First-principles data

Pt [No. 225], shear plane (111), shear direction [1-10], remaining stresses zero
functional: PBEsol
remark: not checked against measurements; sensitive to the electronic smearing
engineering shear strain at peak shear stress: 5.6 %

InP [No. 216], shear plane (111), shear direction [1-10], remaining stresses zero
functional: RPBE
remark: not checked against measurements
engineering shear strain at peak shear stress: 33.4 %

ZrB2 [No. 191], AlB2 prototype, fully relaxed shear in the (11-22)[-1-123] slip system
functional: r2SCAN
remark: not checked against measurements
engineering shear strain at peak shear stress: 31.5 %

TaN [P-6m2], WC-type structure, in shear on (11-22) along [-1-123], other stresses relaxed
functional: r2SCAN
remark: not checked against measurements
engineering shear strain at peak shear stress: 28 %

Ta [Im-3m], in shear on (110) along [1-10], other stresses relaxed
functional: RPBE
remark: not checked against measurements; the functionals may not fail in the same way
engineering shear strain at peak shear stress: 10.5 %

GaAs [No. 216], shear plane (110), shear direction [001], remaining stresses zero
functional: PBEsol
remark: not checked against measurements; the crystal gives way abruptly
engineering shear strain at peak shear stress: 29.8 %

ZrN [No. 225], shear plane (001), shear direction [110], remaining stresses zero
functional: PBEsol
remark: not checked against measurements
engineering shear strain at peak shear stress: 31.5 %

C [No. 227], shear plane (111), shear direction [-1-12], remaining stresses zero
functional: r2SCAN
remark: not checked against measurements; the crystal gives way abruptly
engineering shear strain at peak shear stress: 27.6 %

Al2O3 [No. 167], corundum structure, (0001)[-1100] shear, all other stress components relaxed
functional: r2SCAN
remark: not checked against measurements; in r2SCAN an instability sets in before the peak
engineering shear strain at peak shear stress: 21 %

LiTaO3 [No. 161], LiNbO3 prototype, fully relaxed shear in the (0001)[1-100] slip system
functional: r2SCAN
remark: not checked against measurements
engineering shear strain at peak shear stress: 14 %

Ge [No. 227], shear plane (001), shear direction [110], remaining stresses zero
functional: r2SCAN
remark: not checked against measurements
engineering shear strain at peak shear stress: 26.8 %

Al [No. 225], shear plane (001), shear direction [110], remaining stresses zero
functional: PBEsol
remark: not checked against measurements; in r2SCAN an instability sets in before the peak
engineering shear strain at peak shear stress: 21 %